substrate-free ZrO2 film with a thickness of 2 cation layers, cut parallel to the (111) plane of the polar Pca21 crystal, polar axis ∥ c, double-sided H2O adsorption at 4 per 46 Å² per face by r2SCAN+rVV10 (remark: not checked against measurements) -> parent bulk phase energy with the monoclinic (P21/c) bulk set to zero 34.8 meV per cation
gaseous Cl2, name: chlorine by ωB97M-V//ωB97X-D3(BJ) -> ground-state multiplicity 1
HfO2:Sr (Pca2₁, 9.38% cation-site substitution, 4.69% of O sites vacant for charge balance), stress-free, one Hf29Sr3O61 SQS, homogeneous ferroelectric reversal along the tetragonal-mediated path by r2SCAN+rVV10 (remark: not checked against measurements; the polar phase is strongly distorted; the tetragonal structure is distorted; the reversed state isn't stable) -> barrier to reach the tetragonal phase 1.9 meV per formula unit
a-InGaZnO4 (low density, 5.53 g/cc), O atom (bonded to 2 In and 1 Ga; 3.53 Å from the defect) at interstitial H (charge +1; as a hydroxyl; nearest metals In at 2.6 Å, Zn at 2.7 Å, In at 2.8 Å, Ga at 3.0 Å and In at 3.1 Å) by r²SCAN (remark: such values missed their lab check; a learned potential made the glass) -> electric quadrupole coupling constant C_Q of the O-17 nucleus 5.62 MHz, η (EFG) 0.25
non-crystalline Al2O3 with 7.2 surface OH groups per square nanometer, inhibitor layer of chlorotrimethylsilane (bound by SiMe3Cl + H* → SiC3H9* + HCl), slab cell with a surface area of 1.11 nm² by ωB97M-V//r2SCAN+rVV10 (remark: r2SCAN+rVV10 missed its lab check on layers' densities and losses; one patch of a glass that a learned potential made; the slab has a lower form) -> saturation density of molecules, until sites are exhausted or further molecules bind over 0.5 eV more weakly than the first 2.7 molecules per nm²
aqueous cleavage of the Si-Cl bond of Si(OSiH3)(OH)2-Cl (a cluster model of SiO2 with leftover Cl) by water, model with 3 extra explicit waters, reacting directly in pure water without forming an adduct by r2SCAN-D4/SMD//B3LYP-D4 (remark: this method missed its lab check) -> ΔG_RC relative to isolated reactants (T = 25 °C) 0.4 kJ/mol, free energy of activation (ΔG‡) measured from the separate reactants for Si-Cl bond rupture accompanied by Si-O bond formation and hydrogen transfer at 25 °C 39.5 kJ/mol, free energy of the product complex with respect to the isolated reactants at 25 °C -32.9 kJ/mol
Al(C2H5)Br(ads) → Al(C2H5)(ads) + Br(ads) on Al3Sc(111) with mixed Al/Sc termination by optB88-vdW//rev-vdW-DF2 (remark: the same calculation in rev-vdW-DF2 missed its lab check) -> E_a from the adsorbed reactant 0.11 eV
aqueous-phase hydrolysis of the In-P linkage by water in the In(OH)2(H2O)-PH2 cluster representing InP, +3 explicit H2O, pure H2O, hydrolysis by ωB97M-V/C-PCM//B3LYP-D4 (remark: this method missed its lab check; the change with temperature is unreliable; rough, as its top isn't a saddle; the metal has fewer neighbors than in many solids, so may react far more easily than its film; the metal may hold too few waters; ωB97M-V's barriers on metals are below measured ones) -> base-10 logarithm of the per-bond Eyring rate (s⁻¹) in neat water at 80 °C -4.5, base-10 logarithm of the per-bond Eyring rate (s⁻¹) in neat water at 160 °C -2.7